DFT results

formula & case & method & remark & stable charge with the Fermi level at the VBM of 4H-SiC [e] & stable charge with the Fermi level at the CBM of 4H-SiC [e] \\
\hline
H interstitial near the SiO$_{2}$/4H-SiC(11$\bar{2}$0) interface & depth 1.5 Å on the 4H-SiC side of interface 1, 1-C/1-Si bonded at q = +1, 2-fold Si bonded at q = -1 & HSE06 & one site in one model; shallow levels aren't counted & 1 & -1 \\